Formula, Symmetry, System, Functional, Remark, Result
RbLaSe2, R-3m, -, r2SCAN and r2SCAN+rVV10, -, highest infrared-active longitudinal optical mode frequency 198 cm⁻¹
Zr2Se, Pnnm, -, DFT (r2SCAN), -, root-mean-square displacement of zirconium atoms along a at 298 K 0.070 Å; root mean square displacement (RMSD) of Zr along the crystallographic b axis at 298 K 0.069 Å; rms displacement of Zr along c at 298 K 0.069 Å; root-mean-square displacement of selenium atoms along a at 298 K 0.070 Å; root mean square displacement (RMSD) of Se along the crystallographic b axis at 298 K 0.074 Å; rms displacement of Se along c at 298 K 0.067 Å
Er3O2F5, Pnma, -, DFT (r2SCAN), without LO-TO splitting, highest phonon wavenumber at q = 0 (without LO–TO splitting) 614 cm⁻¹
Mg8ZnN6, P6_3/mcm, -, DFT (r2SCAN), has imaginary modes, highest infrared-active longitudinal optical mode frequency 718 cm⁻¹
GeSi7O16, P3_121, -, DFT (r2SCAN), -, powder SHG coefficient 0.33 pm/V; d_max for E(2ω) ∥ E(ω) 0.48 pm/V; Miller's delta 0.109 pm/V
YGeF7, P21, holes, r2SCAN + spin-orbit coupling, "The holes are so heavy that they may hop rather than move in bands, which the calculation assumes", maximum PF/τ at room temperature 3.0 ×10¹⁰ W/(m K² s); maximum PF/τ at 600 K 2.8 ×10¹⁰ W/(m K² s); maximum PF/τ at 900 K 3.4 ×10¹⁰ W/(m K² s)
Li2TaNbO6, R3, valence-band holes, PBEsol on HSE06 bands + spin-orbit coupling, "The conductivity mass isn't shown to be converged with the carriers' mesh of wavevectors; Along at least one direction, the mobility isn't converged", 300 K effective mass for conductivity in the a direction 2.4 m_e; conductivity effective mass m*σ along c (T = 300 K) 3.6 m_e
SrZnMn(PO4)2, P-1, -, r2SCAN+U and HSE06, -, static k value 9
beta-barium tetraborate, -, valence-band holes, HSE06 + spin-orbit coupling, -, Seebeck coefficient at room temperature and a carrier concentration of 1e+18 cm⁻³ 738 μV K⁻¹; Seebeck coefficient at room temperature and a carrier concentration of 1e+19 cm⁻³ 539 μV K⁻¹; Seebeck coefficient at room temperature and a carrier concentration of 1e+20 cm⁻³ 340 μV K⁻¹; Seebeck coefficient at room temperature and a carrier concentration of 1e+21 cm⁻³ 139 μV K⁻¹
BaSrZnP2, Cmc2_1, valence-band holes, HSE06 + spin-orbit coupling, -, maximum PF/τ at room temperature 9.1 ×10¹⁰ W/(m K² s); maximum PF/τ at 600 K 25 ×10¹⁰ W/(m K² s); maximum PF/τ at 900 K 40 ×10¹⁰ W/(m K² s)
LiFePO4, Pnma, at 300 K, r2SCAN+U, -, κL along a in a single 100 nm grain 2.0 W m⁻¹ K⁻¹; intragrain lattice thermal conductivity along b for a grain size of 100 nm 3.5 W m⁻¹ K⁻¹; intragrain lattice thermal conductivity along c for a grain size of 100 nm 2.7 W m⁻¹ K⁻¹
HfNbO4, P2_1/c, -, DFT (r2SCAN), has imaginary modes; without LO-TO splitting, highest phonon wavenumber at q = 0 (without LO–TO splitting) 750 cm⁻¹
Ba3Ag2Te4, C2/m, -, r2SCAN + spin-orbit coupling, -, intrinsic Seebeck coefficient at 900 K -214 μV K⁻¹
TeSe2, R-3m, holes, HSE06 + spin-orbit coupling, -, Seebeck coefficient at 600 K and a carrier concentration of 1e+18 cm⁻³ -49 μV K⁻¹; Seebeck coefficient at 600 K and a carrier concentration of 1e+19 cm⁻³ 357 μV K⁻¹; Seebeck coefficient at 600 K and a carrier concentration of 1e+20 cm⁻³ 297 μV K⁻¹; Seebeck coefficient at 600 K and a carrier concentration of 1e+21 cm⁻³ 128 μV K⁻¹
SrLa5F17, P1, -, DFT (r2SCAN), -, NN La–F separation 2.37 Å; NN Sr–F separation 2.49 Å
Sr2ZrO4, Pbam, -, DFT (r2SCAN), -, atomic volume 15 Å^3/atom